Computed values

aqueous-phase conversion of [Te(HPO4)(OH)5]⁻ to [Te(PO4)(OH)5]²⁻ with release of H⁺, ligand, in any protonation state: phosphate by ωB97M-V/SMD//B3LYP-D4 with 12 explicit outer waters (remark: this method missed its lab check; the method's mean absolute error on like measurements is 1.6 log units) => pKa value at 25 °C 3.2, standard Gibbs free energy of reaction at 25 °C 18.1 kJ mol⁻¹
[La(NH2OH)(H2O)7]³⁺(aq) ⇌ [La(NH2OH)(OH)(H2O)6]²⁺(aq) + H⁺(aq), ligand, in any protonation state: hydroxylamine by LC-ωPBE-D3(BJ)/SMD//B3LYP-D4 with no outer waters and a literature proton hydration energy (remark: the same calculation in ωB97M-V/SMD missed its lab check; the method's mean absolute error on like measurements is 4.1 log units) => pKa value at 25 °C 9.9
aqueous equilibrium [Ce(C5H7O2)(H2O)6]³⁺ + H2O ⇌ [Ce(C5H7O2)(OH)(H2O)6]²⁺ + H⁺, ligand, in any protonation state: acetylacetonate by ωB97M-V/C-PCM//B3LYP-D4 with no outer waters and a literature proton hydration energy (remark: the same calculation in ωB97M-V/SMD missed its lab check) => pKa value at 25 °C -15.4
aqueous-phase conversion of [Cr(C2O4)(H2O)4]⁺ to [Cr(C2O4)(OH)(H2O)3] with release of H⁺, ligand, in any protonation state: oxalate by r2SCAN-D4/SMD//B3LYP-D4 with no outer waters and a literature proton hydration energy (remark: the same calculation in ωB97M-V/SMD missed its lab check; the method's mean absolute error on like measurements is 4.0 log units) => pKa value at 25 °C 0.2
the aqueous equilibrium [WO2(C3H3O4)2(H2O)] ⇌ [WO2(C3H3O4)2(OH)]⁻ + H⁺, ligand, in any protonation state: malonate by LC-ωPBE-D3(BJ)/SMD//B3LYP-D4 with no outer waters and a literature proton hydration energy (remark: the same calculation in ωB97M-V/SMD missed its lab check; the method's mean absolute error on like measurements is 4.1 log units) => pKa value at 25 °C -4.9
[Zr(C2H3O2)2(OH)2(H2O)] = [Zr(C2H3O2)2(OH)3]⁻ + H⁺ in aqueous solution, ligand, in any protonation state: acetate by DLPNO-CCSD(T)/CBS//B3LYP-D4 plus ωB97M-V/SMD solvation with no outer waters and a literature proton hydration energy (remark: the same calculation in ωB97M-V/SMD missed its lab check; the method's mean absolute error on like measurements is 4.4 log units) => pKa value at 25 °C 6.7
[Ag(C2H4NO2)(H2O)3](aq) ⇌ [Ag(C2H4NO2)(OH)]⁻(aq) + 2 H2O + H⁺(aq), ligand, in any protonation state: glycinate by PBE0-D3(BJ)/SMD//B3LYP-D4 with no outer waters and a literature proton hydration energy (remark: the same calculation in ωB97M-V/SMD missed its lab check; the method's mean absolute error on like measurements is 4.1 log units) => pKa value at 25 °C 10.7
the aqueous equilibrium [Co(HSO4)(H2O)5]²⁺ ⇌ [Co(SO4)(H2O)5]⁺ + H⁺, ligand, in any protonation state: sulfate by ωB97M-V/SMD//B3LYP-D4 with 12 explicit outer waters plus a DLPNO-CCSD(T) correction found without them (remark: the same calculation in ωB97M-V/SMD missed its lab check; the method's mean absolute error on like measurements is 1.9 log units) => pKa value at 25 °C -8.2